Calculated properties

## β-Si3N4(0001) with 6.0 NH2 and 6.0 NH per nm², band of the rock of CH3 bonded to O (mixed with the bend of NH bonded to two Si; 7 modes per cell) at the reacting site after the step N-H* + Hf(OMe)4 → N-Hf(OMe)3* + MeOH, 1.5 nm² cell
r2SCAN+rVV10 results
remark: such values missed their lab check in r2SCAN+rVV10; the product may have lower forms
harmonic wavenumber (intensity-weighted mean): 1181 cm-1
harmonic wavenumber with D in place of H: 939 cm-1

## otherwise H-saturated Si(110) surface, band of the bend of SiH bonded to three Si (2 modes per cell) at the reacting site after the step SiH2CH3* → SiH* + CH4(g) (at two bonded surface atoms (Si-SiH2CH3 and Si-H)), 1.3 nm² surface cell
rev-vdW-DF2 results
remark: the product may have lower forms
harmonic wavenumber (intensity-weighted mean): 607 cm-1

## amorphous SiO2 surface carrying 4.1 × 10¹⁴ OH/cm², band of the O-H stretch of hydrogen-bonded OH bonded to Si (the lower in wavenumber of 2 such; one mode per cell) at the reacting site after the step O-H* + SiMe3Cl → O-SiMe3* + HCl, 1.5 nm² surface cell
rev-vdW-DF2 results
remark: such values missed their lab check in r2SCAN+rVV10; one small patch, and a learned potential made the glass; the product may have lower forms
harmonic wavenumber: 3284 cm-1

## 4H-SiC (space group P63mc), Si on C's site next to interstitial H, 4H polytype, charge -1, Cs symmetry, local vibrational mode: the highest of 3, mainly a stretch of Si-H
PBEsol at r2SCAN's lattice results
harmonic wavenumber: 1863 cm-1

## hydroxylated m-HfO2(-111) with 2.3 terminal and 2.3 bridging OH groups per nm², band of the skeletal bend at C bonded to C and three F (mixed with the skeletal bend at C bonded to C and two O; the highest in wavenumber of 4 such; one mode per cell) at the reacting site after the step OH* + CF3COOH → O2CCF3* + H2O, 1.3 nm² surface cell
PBEsol results
remark: such values missed their lab check in r2SCAN+rVV10; the product may have lower forms
harmonic wavenumber: 703 cm-1

## corundum (aluminium oxide), nitrogen–hydrogen complex (N_O–H_i), charge 0, C1 symmetry, local vibrational mode: the 2nd highest of 3, a bend or wag of H across its bond to N
PBEsol at r2SCAN's lattice results
harmonic wavenumber: 1241 cm-1

## H-terminated Ge(100)-(2×1) (one H per dimer atom), gain peak (mostly the antisymmetric C-H stretch of CH3 bonded to N) in the infrared difference spectrum (after less before, reacting groups only, field normal to the surface, 20 cm-1 line width) of the step Ge-H* + SiMe3(NMe2) → Ge-NMe2* + SiHMe3, 1.3 nm² surface cell
r2SCAN+rVV10 results
remark: the product may have lower forms
harmonic wavenumber: 3054 cm-1

## gaseous AlF2Br⁺, doublet, cation of: bromodifluoroaluminium
ωB97X-D3(BJ) results
harmonic wavenumber (mode 1 of 6 in ascending order): 93 cm-1
harmonic wavenumber (mode 2 of 6 in ascending order): 168 cm-1
harmonic wavenumber (mode 3 of 6 in ascending order): 209 cm-1
harmonic wavenumber (mode 4 of 6 in ascending order): 334 cm-1
harmonic wavenumber (mode 5 of 6 in ascending order): 776 cm-1
harmonic wavenumber (mode 6 of 6 in ascending order): 1086 cm-1